formula & system & functional & remark & activation barrier from the adsorbed reactant [eV] \\
\hline
elementary step HCOOH* → HCOO* + H* on CO-covered Ru(0001) with 5.9 preadsorbed CO per nm² & 1.02 nm² cell & RPBE//rev-vdW-DF2 & the reactant is unbound in this method, so this means little & 0.14 \\
CCHCHCHCO* dissociation to CCHCHCHC* + O* at the (100) surface of iridium & - & optB88-vdW//rev-vdW-DF2 & the same calculation in rev-vdW-DF2 missed its lab check & 0.58 \\
CCCHC(O)CO* dissociation to CCCHC(C)O* + O* at the (100) surface of rhodium & - & r2SCAN+rVV10//rev-vdW-DF2 & the same calculation in rev-vdW-DF2 missed its lab check & 1.17 \\